{"formula": "an isolated pair of neutral Ca and Hg atoms", "case": "lowest electronic state found, relative to the separate atoms", "xc": "scalar-relativistic r2SCAN", "remark": "not checked against measurements", "energy relative to the separated atoms at R = 0.7 Å [eV]": 718.0, "energy relative to the separated atoms at R = 0.8 Å [eV]": 428.7, "energy relative to the separated atoms at R = 0.9 Å [eV]": 265.7, "energy relative to the separated atoms at R = 1 Å [eV]": 170.5, "energy relative to the separated atoms at R = 1.1 Å [eV]": 112.1, "energy relative to the separated atoms at R = 1.2 Å [eV]": 75.01}
{"formula": "an isolated pair of neutral Li and Cs atoms", "case": "lowest electronic state found, relative to the separate atoms", "xc": "scalar-relativistic ωB97M-V", "remark": "not checked against measurements", "energy relative to the separated atoms at R = 0.1 Å [eV]": 10932.6, "energy relative to the separated atoms at R = 0.125 Å [eV]": 7569.0, "energy relative to the separated atoms at R = 0.15 Å [eV]": 5541.8, "energy relative to the separated atoms at R = 0.2 Å [eV]": 3283.2, "energy relative to the separated atoms at R = 0.25 Å [eV]": 2079.3, "energy relative to the separated atoms at R = 0.3 Å [eV]": 1381.9}
{"formula": "Ni–Sn pair (neutral atoms, isolated)", "case": "lowest-energy state found, with respect to the isolated atoms", "xc": "scalar-relativistic PBE0", "remark": "not checked against measurements", "energy relative to the separated atoms at R = 2.2 Å [eV]": -1.764}
{"formula": "an isolated pair of neutral Al and Pd atoms", "case": "lowest electronic state found, relative to the separate atoms", "xc": "scalar-relativistic LDA", "remark": "not checked against measurements", "energy relative to the separated atoms at R = 1.1 Å [eV]": 57.16, "energy relative to the separated atoms at R = 1.2 Å [eV]": 34.12, "energy relative to the separated atoms at R = 1.3 Å [eV]": 19.85, "energy relative to the separated atoms at R = 1.4 Å [eV]": 10.90, "energy relative to the separated atoms at R = 1.5 Å [eV]": 5.216, "energy relative to the separated atoms at R = 1.6 Å [eV]": 1.572}
{"formula": "isolated neutral Xe–Xe atom pair", "case": "lowest-energy state found, with respect to the isolated atoms", "xc": "scalar-relativistic PBE0", "remark": "the same calculation in r2SCAN missed its lab check on noble gases' repulsion below 80 eV", "energy relative to the separated atoms at R = 0.8 Å [eV]": 826.0, "energy relative to the separated atoms at R = 0.9 Å [eV]": 538.5, "energy relative to the separated atoms at R = 1 Å [eV]": 358.5, "energy relative to the separated atoms at R = 1.1 Å [eV]": 246.5, "energy relative to the separated atoms at R = 1.2 Å [eV]": 174.6, "energy relative to the separated atoms at R = 1.3 Å [eV]": 126.3}
{"formula": "Be–Al pair (neutral atoms, isolated)", "case": "lowest-energy state found, with respect to the isolated atoms", "xc": "scalar-relativistic PBE0", "remark": "not checked against measurements", "energy relative to the separated atoms at R = 0.25 Å [eV]": 857.6, "energy relative to the separated atoms at R = 0.3 Å [eV]": 612.9, "energy relative to the separated atoms at R = 0.35 Å [eV]": 446.5, "energy relative to the separated atoms at R = 0.4 Å [eV]": 328.5, "energy relative to the separated atoms at R = 0.45 Å [eV]": 243.9, "energy relative to the separated atoms at R = 0.5 Å [eV]": 183.1}
{"formula": "Co–Pb pair (neutral atoms, isolated)", "case": "lowest-energy state found, with respect to the isolated atoms", "xc": "scalar-relativistic PBE0", "remark": "not checked against measurements; lacks spin-orbit coupling, which matters here", "energy relative to the separated atoms at R = 1.6 Å [eV]": 13.24, "energy relative to the separated atoms at R = 1.8 Å [eV]": 4.120, "energy relative to the separated atoms at R = 2 Å [eV]": 0.305, "energy relative to the separated atoms at R = 2.2 Å [eV]": -1.187}
{"formula": "Be–Mn pair (neutral atoms, isolated)", "case": "lowest-energy state found, with respect to the isolated atoms", "xc": "scalar-relativistic MP2", "remark": "not checked against measurements", "energy relative to the separated atoms at R = 0.1 Å [eV]": 7327.6, "energy relative to the separated atoms at R = 0.125 Å [eV]": 5143.3, "energy relative to the separated atoms at R = 0.15 Å [eV]": 3788.7, "energy relative to the separated atoms at R = 0.2 Å [eV]": 2223.1, "energy relative to the separated atoms at R = 0.25 Å [eV]": 1384.7, "energy relative to the separated atoms at R = 0.3 Å [eV]": 903.8}
{"formula": "H–Pt pair (neutral atoms, isolated)", "case": "lowest-energy state found, with respect to the isolated atoms", "xc": "scalar-relativistic PBE0", "remark": "not checked against measurements", "energy relative to the separated atoms at R = 0.07 Å [eV]": 8431.6, "energy relative to the separated atoms at R = 0.1 Å [eV]": 4796.1, "energy relative to the separated atoms at R = 0.125 Å [eV]": 3276.1, "energy relative to the separated atoms at R = 0.15 Å [eV]": 2338.1, "energy relative to the separated atoms at R = 0.2 Å [eV]": 1295.7, "energy relative to the separated atoms at R = 0.25 Å [eV]": 789.4}
{"formula": "Ru–Pb pair (neutral atoms, isolated)", "case": "lowest-energy state found, with respect to the isolated atoms", "xc": "scalar-relativistic r2SCAN", "remark": "not checked against measurements; lacks spin-orbit coupling, which matters here", "energy relative to the separated atoms at R = 1.1 Å [eV]": 195.2, "energy relative to the separated atoms at R = 1.2 Å [eV]": 128.1, "energy relative to the separated atoms at R = 1.3 Å [eV]": 84.13, "energy relative to the separated atoms at R = 1.4 Å [eV]": 54.80, "energy relative to the separated atoms at R = 1.5 Å [eV]": 35.37, "energy relative to the separated atoms at R = 1.6 Å [eV]": 22.50}
{"formula": "Cl–Zn pair (neutral atoms, isolated)", "case": "lowest-energy state found, with respect to the isolated atoms", "xc": "scalar-relativistic CCSD(T)", "remark": "not checked against measurements", "energy relative to the separated atoms at R = 1.1 Å [eV]": 45.65, "energy relative to the separated atoms at R = 1.2 Å [eV]": 29.15, "energy relative to the separated atoms at R = 1.3 Å [eV]": 18.02, "energy relative to the separated atoms at R = 1.4 Å [eV]": 10.54, "energy relative to the separated atoms at R = 1.5 Å [eV]": 5.609, "energy relative to the separated atoms at R = 1.6 Å [eV]": 2.410}
{"formula": "S–Mn pair (neutral atoms, isolated)", "case": "lowest-energy state found, with respect to the isolated atoms", "xc": "scalar-relativistic PBE0", "remark": "not checked against measurements", "energy relative to the separated atoms at R = 0.2 Å [eV]": 7680.3, "energy relative to the separated atoms at R = 0.25 Å [eV]": 4893.6, "energy relative to the separated atoms at R = 0.3 Å [eV]": 3203.2, "energy relative to the separated atoms at R = 0.35 Å [eV]": 2178.1, "energy relative to the separated atoms at R = 0.4 Å [eV]": 1529.9, "energy relative to the separated atoms at R = 0.45 Å [eV]": 1101.4}
{"formula": "Co–Hf pair (neutral atoms, isolated)", "case": "lowest-energy state found, with respect to the isolated atoms", "xc": "scalar-relativistic MP2", "remark": "not checked against measurements; lacks spin-orbit coupling, which matters here; far from CCSD(T), as second order isn't enough", "energy relative to the separated atoms at R = 1.3 Å [eV]": 16.63, "energy relative to the separated atoms at R = 1.4 Å [eV]": 5.291, "energy relative to the separated atoms at R = 1.5 Å [eV]": -1.156, "energy relative to the separated atoms at R = 1.6 Å [eV]": -4.528}
{"formula": "Br–Lu pair (neutral atoms, isolated)", "case": "lowest-energy state found, with respect to the isolated atoms", "xc": "scalar-relativistic ωB97M-V", "remark": "not checked against measurements", "energy relative to the separated atoms at R = 0.35 Å [eV]": 8544.5, "energy relative to the separated atoms at R = 0.4 Å [eV]": 5800.3, "energy relative to the separated atoms at R = 0.45 Å [eV]": 4078.5, "energy relative to the separated atoms at R = 0.5 Å [eV]": 2937.5, "energy relative to the separated atoms at R = 0.6 Å [eV]": 1553.1, "energy relative to the separated atoms at R = 0.7 Å [eV]": 860.1}
{"formula": "Mn–Nb pair (neutral atoms, isolated)", "case": "lowest-energy state found, with respect to the isolated atoms", "xc": "scalar-relativistic r2SCAN", "remark": "not checked against measurements", "energy relative to the separated atoms at R = 0.25 Å [eV]": 10464.9, "energy relative to the separated atoms at R = 0.3 Å [eV]": 6894.0, "energy relative to the separated atoms at R = 0.35 Å [eV]": 4586.5, "energy relative to the separated atoms at R = 0.4 Å [eV]": 3189.3, "energy relative to the separated atoms at R = 0.45 Å [eV]": 2288.6, "energy relative to the separated atoms at R = 0.5 Å [eV]": 1672.9}
{"formula": "As–Xe pair (neutral atoms, isolated)", "case": "lowest-energy state found, with respect to the isolated atoms", "xc": "scalar-relativistic Hartree-Fock", "remark": "not checked against measurements", "energy relative to the separated atoms at R = 3.5 Å [eV]": 0.234, "energy relative to the separated atoms at R = 3.75 Å [eV]": 0.121}